Calculated properties

r²SCAN+rVV10 gives Hf(OMe)4 adsorbed on amorphous SiO2 with 4.1 F per nm² (coverage 0.69 per nm², intact) (remark: one small patch, and a learned potential made the glass; the surface is metastable, as it has a lower form; at best metastable, as a reacted form is lower in r2SCAN+rVV10) a deformation energy of the substrate of 2.57 eV, a deformation energy of the adsorbate of 1.30 eV, an interaction energy between the distorted adsorbate and distorted surface of -5.17 eV and a nonlocal correlation contribution to the adsorption energy (dispersion) of -0.44 eV.